First-principles data

Q: What does HSE06-D3(BJ)//r2SCAN+rVV10 give for the reaction AlCl3(THF)* + 3 H* (on O) → Al vacancy holding 3 H + AlCl3(THF)(g) at a top Al atom (originally bonded to 3 O) on bare α-Al2O3(0001) (1.37 nm² cell) (remark: not checked against measurements; a state may be metastable)?
A: The energy to desorb the etch product is 2.92 eV.

Task: estimate the HSE06-D3(BJ)//r2SCAN+rVV10 result for the reaction Ga(dmae)* + 2 F* → Ga vacancy + GaF2(dmae)(g) (dmae = 2-dimethylaminoethoxide) at a top Ga atom (originally bonded to 5 F) on fivefold-coordinated site on GaF3(01-12) (2.01 nm² surface cell) (remark: not checked against measurements).
Answer: energy to desorb the etch product 4.59 eV

Q: What does ωB97M-V//r2SCAN+rVV10 give for the reaction Sn(OiPr)4* → Sn vacancy + Sn(OiPr)4(g) at a top Sn atom (originally bonded to 5 O and 1 F) on fluorinated rutile SnO2(110), with 9.3 F per nm² (1.29 nm² cell) (remark: not checked against measurements; a state may be metastable; crowded by its periodic images; sensitive to the slab's thickness)?
A: The energy to desorb the etch product is 3.35 eV.

Q: What does RPBE//r2SCAN+rVV10 give for the reaction MgCl2(PEt3)* + 2 H* (on O) → Mg vacancy holding 2 H + MgCl2(PEt3)(g) at a top Mg atom (originally bonded to 5 O) on clean (100) surface of MgO (1.41 nm² surface cell) (remark: not checked against measurements; a state may be metastable)?
A: The energy to desorb the etch product is 0.89 eV.

Task: estimate the r2SCAN+rVV10 result for the reaction Fe(py)* + 2 Cl* → Fe vacancy + FeCl2(py)(g) (py = pyridine) at a top Fe atom (originally bonded to 5 Cl) on FeCl2(10-14) slab (1.50 nm² surface cell) (remark: not checked against measurements; includes a rearrangement of the surface; the vacancy's form may be peculiar to r2SCAN+rVV10).
Answer: energy to desorb the etch product 2.17 eV

Task: estimate the HSE06-D3(BJ)//r2SCAN+rVV10 result for the reaction Al(C2H5)3* → Al vacancy + Al(C2H5)3(g) at a top Al atom (originally bonded to 6 F) on 6-coordinate surface site on α-AlF3(01-12) (1.92 nm² surface cell) (remark: not checked against measurements; a state may be metastable).
Answer: energy to desorb the etch product 2.78 eV

Q: What does ωB97M-V//r2SCAN+rVV10 give for the reaction Hf(acac)* + 3 F* → Hf vacancy + HfF3(acac)(g) at a top Hf atom (originally bonded to 6 F; already out on the surface, 6.3 Å from its lattice site) on fluorine-terminated m-HfO2(-111) with a F surface density of 18.3 nm⁻² (surface: rebuilt, cell area: 1.31 nm²) (remark: not checked against measurements; the surface has many rebuilt forms, and lower ones may exist; the surface is metastable, as it has a lower form)?
A: The energy to desorb the etch product is 3.29 eV.

Task: estimate the HSE06-D3(BJ)//r2SCAN+rVV10 result for the reaction Ti(NMe2)3* + F* → Ti vacancy + TiF(NMe2)3(g) at a top Ti atom (originally bonded to 4 O and 2 F) on fluorinated anatase TiO2(101), with 10.3 F per nm² (1.16 nm² surface cell) (remark: not checked against measurements; a state may be metastable).
Answer: energy to desorb the etch product 3.14 eV